Computed values

crystal	symmetry	theory	remark	result	experimental value
Ca2Os9B6	P6/mmm	PBE	-	mass density 12.81 g cm⁻³; formation energy ΔEcp relative to the most competing phases 319 meV per atom; cohesive energy per atom 6.80 eV per atom; DOS(EF) 0.96 per eV per atom	-
AuInS2	P63/mmc	r²SCAN	-	magnetic moment 0.00 μ_B/atom	-
mercuric iodide	Pmn2₁	r²SCAN+D4	-	heat of formation -0.34 eV per atom	HgI2 (P42/nmc): formation enthalpy = -0.3645 eV/atom (298 K)
bismuth	I4₁/acd	r²SCAN+rVV10	-	mass density 11.00 g cm⁻³; formation energy ΔEcp relative to the most competing phases 127 meV per atom; cohesive energy per atom 2.42 eV per atom; DOS(EF) 0.58 per eV per atom	Bi (R-3m): cohesive energy = 207.1 kJ/mol, or 2.146 eV per atom (enthalpy of atomization at 298 K); Bi (native bismuth, R-3m): density = 9.8 g/cm³
TaMnB	Cmcm	r²SCAN	-	heat of formation -0.50 eV per atom	-
Pt₂HfTe₂	R-3m	optB88-vdW	-	heat of formation -0.56 eV per atom	-
Ca2Pd4GeAs	Pmn21	PBEsol, quasi-harmonic to first order	-	αL (directional mean, 300 K, PBEsol) 14.2 ppm/°C; average linear thermal expansion coefficient from 300 to 1000 K calculated with PBEsol 14.7 ppm/°C; thermodynamic Gruneisen parameter γth from PBEsol at T = 300 K 1.98	-
MnPdF₆	P312	r²SCAN+U	the magnetic order is undecided	max. atomic moment 2.54 μ_B; magnetization 0.49 T; E(lowest non-FM order) − E(FM) 0.0 meV per magnetic atom	-
GdCBr	C2/m	r²SCAN+rVV10	-	heat of formation -1.27 eV per atom	-
CdIn2Se4	I-42m	r²SCAN+rVV10	-	lowest Γ-point optical vibrational wavenumber 55 cm-1; highest zone-centre phonon wavenumber with the longitudinal-optical (LO) correction 237 cm-1	-
Na₂B₃O	Cmmm	r²SCAN+rVV10	-	mass density 2.13 g cm⁻³; formation energy ΔEcp relative to the most competing phases 171 meV per atom; cohesive energy per atom 4.74 eV per atom	-
cesium chlorate	R3m	HSE06	-	calculated minimum direct energy gap 6.90 eV	-
Yb₃As₂	R-3	PBE	-	mass density 8.59 g cm⁻³; formation energy ΔEcp relative to the most competing phases 39 meV per atom; cohesive energy per atom 3.32 eV per atom; DOS(EF) 1.06 per eV per atom	-
Lu₁₂Ni₅Zn₂	Imm2	r²SCAN	-	heat of formation -0.29 eV per atom	-
MgZnTi₂O₆	R-3	r²SCAN	-	volume 10.3 A^3/atom	-
Ca₅PdCd₂	Fmmm	r²SCAN	-	heat of formation -0.39 eV per atom	-
SrPd₂Cd₂	I4/mmm	r²SCAN+rVV10	-	volume 22.4 A^3/atom	-
Hg4B6O11	Cm	r²SCAN+rVV10	-	calculated minimum direct energy gap 2.93 eV	-
PdAsSe	P2₁3	r²SCAN	-	heat of formation -0.38 eV per atom	-
AgLuS2	P21/c	r²SCAN	-	volume 21.6 A^3/atom	-
GdZrH₄	P4/mmm	r²SCAN	-	volume 10.6 A^3/atom	-
NaMn₂O₃(OH)	Cmc2₁	r²SCAN+U+rVV10	-	calculated energy band gap 1.12 eV	-
Cs₃OI	Pm-3m	HSE06	-	calculated energy band gap 1.64 eV	-
MnCoSn₄	P4/nbm	r²SCAN	-	mass density 8.14 g cm⁻³; cohesive energy per atom 3.45 eV per atom; DOS(EF) 0.37 per eV per atom	-
Tl₃FeF₆	P2₁/c	r²SCAN+U	-	max. atomic moment 4.08 μ_B; magnetization 0.00 T; E(lowest non-FM order) − E(FM) -2 meV per magnetic atom	-
SrCaPb	P-62m	r²SCAN	-	mass density 5.17 g cm⁻³; cohesive energy per atom 2.96 eV per atom	-
Li2FeCl4	Cmmm	r²SCAN	-	heat of formation -1.66 eV per atom	-
Li₈HfO₆	R-3	r²SCAN	-	calculated minimum direct energy gap 6.32 eV	-
ScHf₂Hg₂	I4/mmm	r²SCAN	-	shear elastic modulus 44 GPa; Young's modulus (Y) 116 GPa	-
Gd₄N₂Se₂S	C2/m	r²SCAN+rVV10	-	magnetic moment 0.00 μ_B/atom	-
SmInSn₂	P4/mmm	r²SCAN	-	mass density 8.01 g cm⁻³; formation energy ΔEcp relative to the most competing phases 17 meV per atom; DOS(EF) 0.41 per eV per atom	-
K₂Ag(SeO₄)₂	C2/m	r²SCAN	-	mass density 4.16 g cm⁻³; formation energy ΔEcp relative to the most competing phases -1 meV per atom; cohesive energy per atom 3.57 eV per atom	-